Computed values

bare TiN(100) slab, one impact of a neutral 15 eV Ar atom, incident normally, aim point 0.1 Å from the uppermost atom, N, path passing top-level N at 0.10 Å and Ti 2.2 Å below the top at 0.10 Å, slab at 0 K, depth is distance below the host's highest atom, negative above it | r²SCAN molecular dynamics (remark: one trajectory, not a mean) | projectile depth at 67.3 fs: -1.68 angstrom | projectile depth at 81.2 fs: -2.31 angstrom | projectile depth at 93.8 fs: -2.89 angstrom | projectile depth at 107.2 fs: -3.52 angstrom | projectile depth at 120.3 fs: -4.14 angstrom
bromine-terminated silicon (100) in the 2×1 reconstruction (one Br at each end of every dimer), one impact of a neutral 75 eV Ar atom, impinging along the normal, aimed 0.1 Å from the highest Si, with the line 0.77 Å from an Br atom 2.1 Å over the top and 0.10 Å from an Si atom in the top level, surface at 0 K, depths below the host's highest atom (above it negative) | r²SCAN molecular dynamics (remark: one trajectory, not a mean) | projectile depth at 0.7 fs: -5.87 angstrom | projectile depth at 4.1 fs: -5.22 angstrom | projectile depth at 7.5 fs: -4.57 angstrom | projectile depth at 11 fs: -3.92 angstrom | projectile depth at 14.7 fs: -3.28 angstrom | projectile depth at 17.4 fs: -2.93 angstrom